Simulation summary

Crystal & Method & Remark & E$_{form}$ using CH$_{4}$ gas and H$_{2}$ gas as references [eV] \\
\hline
CH$_{2}$C* on Ir(111) & rev-vdW-DF2 & this method missed its lab check & 1.35 \\